Simulation summary

Al<sub>6</sub>P<sub>3</sub>AsSb<sub>2</sub> (No. 156), ε_[0001] = +1%, uniaxial by PET-MAD-S 1.6 (machine-learned potential) → energy relative to the unstrained cell 0.946 meV/atom, uniaxial stress, positive in tension 1.293 GPa
YSc<sub>2</sub>InN<sub>4</sub> (No. 47), +2.25% equibiaxial strain in (010), other strain components zero by GGA-PBEsol → energy relative to the unstrained cell 16.43 meV/atom, mean in-plane stress, positive in tension 9.139 GPa
distrontium germanide (No. 225), ε = -1.5% along [111], all other strain components zero by r²SCAN → energy relative to the unstrained cell 1.510 meV/atom, uniaxial stress, positive in tension -0.776 GPa
InAl<sub>2</sub>N<sub>3</sub> (No. 156), +2.25% equibiaxial strain in (10-10), other strain components zero by r²SCAN → energy relative to the unstrained cell 15.98 meV/atom, mean in-plane stress, positive in tension 9.015 GPa
body-centered tetragonal indium, ε_[001] = +1%, uniaxial by BLYP (remark: doubtful) → energy relative to the unstrained cell 0.119 meV/atom, uniaxial stress, positive in tension 0.063 GPa
rock-salt calcium telluride, +4.5% equibiaxial strain in (110), other strain components zero by r²SCAN → energy relative to the unstrained cell 35.19 meV/atom, mean in-plane stress, positive in tension 3.537 GPa
orthorhombic cesium lead tribromide (No. 62), ε_[100] = -2.4%, uniaxial by DFT-LDA → energy relative to the unstrained cell 1.167 meV/atom, uniaxial stress, positive in tension -0.456 GPa
Na2Ga2OSe3 (C2), +1% uniaxial strain along [010] by GGA-PBEsol → energy relative to the unstrained cell 0.278 meV/atom, uniaxial stress, positive in tension 0.408 GPa
Al<sub>5</sub>P<sub>2</sub>AsSb<sub>2</sub> (No. 160), (0001) in-plane biaxial strain of -3% by r²SCAN → energy relative to the unstrained cell 22.31 meV/atom, mean in-plane stress, positive in tension -5.103 GPa
15R-silicon carbide (No. 160), ε_[11-20] = -1.6%, uniaxial by GGA-PBEsol → energy relative to the unstrained cell 3.956 meV/atom, uniaxial stress, positive in tension -7.747 GPa
ZnCd<sub>2</sub>Se<sub>3</sub> (No. 156), ε_[0001] = -3%, uniaxial by DFT-LDA → energy relative to the unstrained cell 5.444 meV/atom, uniaxial stress, positive in tension -2.216 GPa
CaGe<sub>4</sub>O<sub>9</sub> (No. 5), (010) in-plane biaxial strain of +0.5% by r²SCAN → energy relative to the unstrained cell 0.448 meV/atom, mean in-plane stress, positive in tension 1.182 GPa
bismuth oxyselenide (No. 139), ε_[100] = +1%, uniaxial by GAM → energy relative to the unstrained cell 0.572 meV/atom, uniaxial stress, positive in tension 1.049 GPa
Ca<sub>2</sub>SnSe<sub>2</sub>S (No. 44), (001) in-plane biaxial strain of +2.25% by rSCAN → energy relative to the unstrained cell 8.120 meV/atom, mean in-plane stress, positive in tension 2.221 GPa
Zn<sub>4</sub>S<sub>2</sub>SeTe (No. 6), ε_[100] = +1.6%, uniaxial by r²SCAN → energy relative to the unstrained cell 2.006 meV/atom, uniaxial stress, positive in tension 1.788 GPa
diamond (carbon), ε_[111] = -1.2%, uniaxial by PET-OMat-S (machine-learned potential) → energy relative to the unstrained cell 3.043 meV/atom, uniaxial stress, positive in tension -14.28 GPa